Calculated properties

Formula	Symmetry	Method	E$_{form}$ [eV atom⁻¹]
NbIr2Zn	I4/mmm	r²SCAN	-0.57
Sc$_2$NiAs	No. 38	r²SCAN	-0.99
Ag$_6$MnCl$_{12}$	No. 148	r2SCAN+U+rVV10	-0.69
Gd2CI	P63/mmc	r²SCAN	-0.90